DFT results

Formula  Case  Method  Remark  dTS(Rh-C), breaking bond [Å]  ν‡ (magnitude of the imaginary frequency, fixed slab) [cm⁻¹]  net Bader charge of the adsorbate at the transition state [e]  Zero-point energy correction to the forward activation energy [eV]
reaction Rh(EtCp)(chd)* → Rh(EtCp)* + chd* on Rh(111)  chd: 1,3-cyclohexadiene  rev-vdW-DF2  a much lower path may exist; DFT didn't follow the whole path  3.02  69  -0.04  -0.11
reaction Rh(Cp)* → Rh* + (Cp)* on Al/Rh-terminated RhAl(110)  -  rev-vdW-DF2  a much lower path may exist; DFT didn't follow the whole path  3.18  57  -1.24  -0.07